First-principles data

Formula	Space group	System	Functional	Result
Al4Cr2O9	No. 165	(01-11) surface plane, a half layer of O termination above Al, a half layer of O and O	r²SCAN+U	change in distance of the outermost O atoms from the slab midplane on relaxation -0.04 Å
PuGa2	No. 191	(10-11) surface plane, Ga termination above Pu	DFT (r2SCAN)	change in distance of the outermost Ga atoms from the slab midplane on relaxation -0.15 Å
La3Pd4	No. 148	(11-20) surface plane, a half layer of Pd termination above La, Pd, La, Pd, La, 2 Pd, La and Pd	DFT (r2SCAN)	change in distance of the outermost Pd atoms from the slab midplane on relaxation -0.75 Å
CuCdGaS3	No. 8	(010) surface plane, CuCdGaS3 termination above CuCdGaS3	DFT (r2SCAN)	change in distance of the outermost Cu atoms from the slab midplane on relaxation -0.55 Å; change in distance of the outermost Ga atoms from the slab midplane on relaxation -0.48 Å; change in distance of the outermost Cd atoms from the slab midplane on relaxation -0.38 Å